First-principles data

| compound | symmetry | system | theory | wavenumber below which vibrational modes carry 50% of the heat current [cm^-1] | wavenumber below which vibrational modes carry 90% of the heat current [cm^-1] |
|---|---|---|---|---|---|
| Sr2CrN3 | P-1, triclinic | temperature: 600 K | r²SCAN | 58 | 226 |
| ZnSnTeO6 | P321, trigonal | temperature: 600 K | r²SCAN | 57 | 159 |
| Ba2ZnSnS5 | Cmc21, orthorhombic | temperature: 300 K | r²SCAN+rVV10 | 33 | 93 |
| antiperovskite Mn4N | Pm-3m | at 300 K | r²SCAN | 127 | 202 |
| ZnBeSe2 | Cm | at 300 K | r²SCAN | 51 | 122 |
| palladinite (PdO) | - | temperature: 300 K | r²SCAN | 100 | 204 |
| Al2TiO5 | Cmc21, orthorhombic | temperature: 300 K | r²SCAN | 70 | 312 |
| Sr3V2H2O5 | Immm, orthorhombic | temperature: 300 K | r²SCAN | 69 | 285 |
| alpha-Mn3O4 | - | temperature: 300 K | r²SCAN+U | 81 | 253 |
| Cu2MnGaSe4 | I-4, tetragonal | temperature: 300 K | r²SCAN | 33 | 79 |
| YSF | R-3m, rhombohedral | temperature: 300 K | r²SCAN | 65 | 169 |
| GaGeO3 | P-31m, trigonal | temperature: 600 K | r²SCAN | 64 | 163 |
| Mg2AsN3 | Cmc21, orthorhombic | temperature: 300 K | r²SCAN | 98 | 248 |
| rutile FeF2 | P42/mnm | at 300 K | r²SCAN+U | 89 | 200 |
| MoO2F2 | Cmcm, orthorhombic | temperature: 300 K | r²SCAN+rVV10 | 101 | 650 |
| GdRuO4 | P-1, triclinic | temperature: 300 K | r²SCAN | 56 | 195 |
| LuBiO3 | Pnma, orthorhombic | temperature: 300 K | r²SCAN | 47 | 145 |
| Sr2SnO4 | P42/ncm | at 300 K | r²SCAN | 73 | 353 |
| Na2VOF4 | C2/c, monoclinic | temperature: 300 K | r²SCAN+U | 46 | 209 |
| RbLiZn2O3 | P42/mnm, tetragonal | temperature: 300 K | r²SCAN | 50 | 137 |
| columbite NiNb2O6 | - | temperature: 600 K | r²SCAN+U | 70 | 218 |
| HoGaO3 | Pnma | at 600 K | r²SCAN | 66 | 272 |
| MgFeCrO4 | P4122, tetragonal | temperature: 300 K | r²SCAN+U | 75 | 136 |
| olivine-type Mn2SnSe4 | - | temperature: 300 K | r²SCAN+rVV10 | 32 | 76 |